Calculated properties

Q: What does LAK on r²SCAN geometries give for an O atom (neighbours Zn at 1.97 Å (which has 5 O), Zn at 2.00 Å (4 O), Zn at 2.05 Å (4 O), In at 2.07 Å (5 O); 2.44 Å from the defect) at interstitial H (charge -1; as H on metal; nearest metals Zn at 1.6 Å, Zn at 1.8 Å, In at 2.7 Å, In at 2.7 Å and Zn at 3.2 Å) in glassy InGaZnO₄ (remark: such values missed their lab check; a learned potential made the glass; usually not the lowest form at this charge; includes a lasting rearrangement of the glass)?
A: The ¹⁷O quadrupolar coupling constant C_Q is -2.38 MHz and the asymmetry ηQ of the quadrupole coupling tensor is 0.55.

Task: estimate the r²SCAN result for a complex of magnesium at the hafnium position and carbon at the oxygen position in monoclinic hafnia (P2₁/c) (lowest formation energy configuration for each q) (remark: not checked against measurements).
Answer: relaxation volume of the defect with charge +2, electron chemical potential at the VBM 0.7 Å^3, defect relaxation volume in charge state +2 at EF = E_CBM 2.5 Å^3, gradient of formation energy against tensile biaxial strain, (001) plane, charge +2, p-type limit (EF at VBM) -28 meV/% and slope of defect formation energy vs. tensile strain, uniaxial stress along [100], charge +2, Fermi level at the valence band edge 0 meV/%

Q: What does rev-vdW-DF2 with HSE06 band edges give for Ce on W's site in 2H-WSe2 (P63/mmc) (with the pure elements as reservoirs) (remark: not checked against measurements)?
A: The E_form (EF at midgap) is -0.21 eV and the equilibrium charge state for a mid-gap Fermi level is -1 e.

Q: What does harmonic transition-state theory on optB88-vdW//rev-vdW-DF2 give for SiI₃* dissociation to SiI₂* + I* at the (110) surface of molybdenum (remark: the same calculation in rev-vdW-DF2 missed its lab check on barriers; a reactant or product has no intact minimum; further bonds break past the saddle)?
A: The log₁₀ of the forward rate constant kf (s⁻¹) at 200 °C is 12.2, the log₁₀ of the forward rate constant kf (s⁻¹) at 300 °C is 12.3 and the log₁₀ of the forward rate constant kf (s⁻¹) at 400 °C is 12.3.